Calculated properties

harmonic transition-state theory on RPBE//rev-vdW-DF2 gives the elementary step IrH(CO)4* → Ir(CO)4* + H* on CO-covered Ir(111) with 5.8 preadsorbed CO per nm² (periodic surface cell of 1.03 square nanometres) (remark: the layer rearranges into a higher form than its reference, and a lower one may exist; an adsorbed state may be short-lived; it may split as it lands; only an estimate, as no saddle converged; may be too fast, as any rise to the separated fragments isn't counted; the reactant is unbound in this method, so this means little) a log10 of the forward rate constant in s⁻¹ (200 °C) of 11.7, a log10 of the forward rate constant in s⁻¹ (300 °C) of 12.1 and a log10 of the forward rate constant in s⁻¹ (400 °C) of 12.3.
harmonic transition-state theory on r2SCAN+rVV10//rev-vdW-DF2 predicts that the reaction MoCp(CO)2(NO)* → Mo(CO)2(NO)* + (Cp)* on Mo(110) precovered with 9.1 CO per nm² (periodic surface cell of 1.75 square nanometres) (remark: the same calculation in rev-vdW-DF2 missed its lab check on clean surfaces' barriers; an adsorbed state may be short-lived; a lower path may have been missed; only an estimate, as no saddle converged; may be too fast, as any rise to the separated fragments isn't counted) has a log10 of the forward rate constant in s⁻¹ (200 °C) of -33.7, a log10 of the forward rate constant in s⁻¹ (300 °C) of -24.8 and a log10 of the forward rate constant in s⁻¹ (400 °C) of -18.5.
harmonic transition-state theory on r2SCAN+rVV10//rev-vdW-DF2 gives the reaction Ru(PhEt)(chd)* → Ru(PhEt)* + chd* on Ru(0001) precovered with 7.5 O per nm² (1.59 nm² cell, PhEt: ethylbenzene, chd: 1,3-cyclohexadiene) (remark: the same calculation in rev-vdW-DF2 missed its lab check on clean surfaces' barriers; the path may rise further; only an estimate, as no saddle converged; may be too fast, as any rise to the separated fragments isn't counted) a log10 of the forward rate constant in s⁻¹ (200 °C) of -2.5, a log10 of the forward rate constant in s⁻¹ (300 °C) of 0.1 and a log10 of the forward rate constant in s⁻¹ (400 °C) of 1.9.
harmonic transition-state theory on optB88-vdW//rev-vdW-DF2 predicts that the reaction HCOOH* → COOH* + H* on Rh(211) precovered with 2.8 CH2CHCH2 per nm² (1.07 nm² cell) (remark: the same calculation in rev-vdW-DF2 missed its lab check on clean surfaces' barriers; the layer rearranges into a higher form than its reference, and a lower one may exist) has a log10 of the forward rate constant in s⁻¹ (200 °C) of 9.5, a log10 of the forward rate constant in s⁻¹ (300 °C) of 10.0, a log10 of the forward rate constant in s⁻¹ (400 °C) of 10.4 and a log10 of the backward rate constant in s⁻¹ (300 °C, per site at unit coverages) of 5.1.